When the reaction Si-H* + TaCl5 → Si-Cl* + TaHCl4 (ligand's swap with surface hydrogen) on H/Si(100)-(2×1) with one H at each end of every dimer (1.18 nm² surface cell) is calculated with HSE06-D3(BJ)//r2SCAN+rVV10 with a ωB97M-V cluster correction (remark: not checked against measurements), the E(pre-reaction complex) − E(surface) − E(gas-phase reactant) is -0.94 eV, the energy of reaction ΔEr (reactants and products both separated) is 0.18 eV, the pre-desorption reaction energy E_rxn (vs. separated reactants) is -0.41 eV and the energy cost of releasing the product molecule from the surface into the gas phase is 0.59 eV.
When the etch step (*O)SiF3 + CF2(g) → SiF3-CF2-*O (CF2 inserting into the Si-O back bond; once the site has reacted with 2 HF) on amorphous SiO2 with 4.1 F per nm² (at a site with one Si that starts bonded to F at 1.56, F at 1.57, F at 1.57 and O at 1.60 Å, whose 1.60 Å bond breaks, 1.45 nm² cell) is calculated with RPBE//r2SCAN+rVV10 (remark: not checked against measurements; one patch of a glass that a learned potential made; one site of one small amorphous model; the surface is metastable, as it has a lower form), the E_ads = E(surface + reactant) − E(surface) − E(reactant) is 0.14 eV and the E(product) − E(separated reactants) is 0.42 eV.